Formula, Space group, System, Theory, Remark, Result, lab value
Sr2NBr, R-3m, -, HSE, -, computed band gap 2.91 eV, -
CaRhZnH, P-6m2, -, GGA-PBEsol, -, resistivity at 300 K of a square wire 8 nm wide 11.2 μΩ cm, -
Na3PO4, R3c, -, "a learned potential, harmonic, on a structure that the potential relaxed and DFT didn't", -, "lowest optical phonon at Γ (negative if imaginary) by a learned potential 48 cm⁻¹; highest phonon at Γ without the LO shift by a learned potential 1063 cm⁻¹; lowest phonon among the waves that double the cell (negative if imaginary) by a learned potential 67 cm⁻¹; most imaginary phonon (negative, or 0 if there is none) by a learned potential 0 cm⁻¹; top of the phonon spectrum by a learned potential 1113 cm⁻¹; mean phonon frequency by a learned potential 401 cm⁻¹", -
KGeH3, R3m, -, r²SCAN, -, computed band gap 3.16 eV, -
SnAs2S, Pmn21, -, r2SCAN+rVV10, -, mean electron effective mass 0.24 electron masses, -
Th3Ru, Cmcm, -, r²SCAN, -, volume 27.8 Å³ per atom, -
LiFe2Ir2P12, C2/m, -, r²SCAN, -, net magnetic moment 0.00 μB per atom, -
RbAuBrCl2, C2/m, -, r2SCAN+rVV10, -, density 4.83 g/cm³; energy above competing phases 10 meV/atom; cohesive energy 2.90 eV/atom, -
KNaTl2Se4, I422, -, r2SCAN+rVV10, without LO-TO splitting, highest zone-center phonon frequency 202 cm⁻¹, -
CeCoSi3, I4mm, -, r²SCAN, -, volume 16.0 Å³ per atom, -
SrAu2, Imma, -, GGA-PBEsol, -, product of λ and the phonons' mean square energy 21 meV²; logarithmic mean energy of the phonons that couple 7.4 meV, -
YbGa, Cmcm, -, r²SCAN, -, phonon-limited resistivity at 300 K along the best direction in r2SCAN 26.64 μΩ cm; ratio of the highest to the lowest resistivity by direction in r2SCAN 3.24; phonon-limited resistivity at 77 K by Ziman's formula 8.64 μΩ cm; rise of the phonon-limited resistivity with temperature at 300 K in r2SCAN 0.343 % per K; Drude lifetime of the electrons at 300 K in r2SCAN 10.9 fs; plasma energy in r2SCAN 3.35 eV, -
Li2BaGe2, I4/mmm, -, GGA-PBEsol, -, logarithmic mean energy of the phonons that couple 8.8 meV; London penetration depth without defects 60 nm; coherence length without defects 313 nm; spread of the superconducting gap over the Fermi surface 59 %; product of λ and the phonons' mean square energy 164 meV², -
Li6ZnO4, P42/nmc, -, r2SCAN+rVV10, -, volume 8.8 Å³ per atom, -
HfPtSi, F-43m, -, r²SCAN, -, computed band gap 1.45 eV, -
MgZnCl4, I-4, -, rev-vdW-DF2, -, formation energy -1.62 eV per atom, -
Cs3Cd4As4, Pmm2, -, r²SCAN, -, volume 33.2 Å³ per atom, -
RbK2InP2, Ibam, -, r2SCAN+rVV10, -, net magnetic moment 0.00 μB per atom, -
La2Cd3Sn, P3m1, -, GGA-PBEsol, -, density 7.57 g/cm³; states at Fermi level 0.20 per eV per atom, -
Zn2NF, I-42d, -, r²SCAN, -, "least direct gap in r2SCAN, from whose bands the model starts 1.35 eV", -
LiCdInF6, P-31c, temperature: 300, "Boltzmann equation in PET-MAD, on a structure that the potential relaxed and DFT didn't", -, share of the lattice thermal conductivity that is tunnelling between modes at 300 K by the Boltzmann equation in a learned potential 19 %; free path beyond which half of the heat is carried at 300 K by the Boltzmann equation in a learned potential 12.0 nm, -
YBe2Al3, P6/mmm, -, r²SCAN, -, density 3.28 g/cm³; energy above competing phases 157 meV/atom; cohesive energy 3.93 eV/atom; states at Fermi level 0.44 per eV per atom, -
TlF, P-43m, -, r2SCAN+rVV10, -, formation energy -1.85 eV per atom, TlF (Pbcm): formation enthalpy -324.7 kJ/mol (298 K)
KSm2CuSe4, Cmcm, -, r²SCAN, -, formation energy -1.77 eV per atom, -